Computed values

formula, space group, functional, result
FePd6Au5, "Cmmm, No. 65", DFT-r2SCAN, iron site moment 3.63 μ_B
CsBiMgBr6, "P312, No. 149", r2SCAN + spin-orbit coupling, r2SCAN band gap with spin-orbit coupling 2.79 eV